DFT results

YAgAl intermetallic in P-62m, No. 189 | BLYP (remark: doubtful: it includes the strain energy of another functional's geometry) | energy relative to the Imm2 structure: 40.56 meV/atom
titanium platinum oxide (TiPtO4) in Cmmm, No. 65 | HSE06+D3(BJ) (remark: doubtful: it includes the strain energy of another functional's geometry) | energy relative to the Imm2 structure: -7.55 meV/atom
SnS in P63/mmc | LDA (remark: doubtful: it includes the strain energy of another functional's geometry) | energy relative to the Imm2 structure: 48.20 meV/atom
indium selenide (In3Se) in I4/mmm, No. 139 | LDA (remark: doubtful: it includes the strain energy of another functional's geometry) | energy relative to the Imm2 structure: 72.77 meV/atom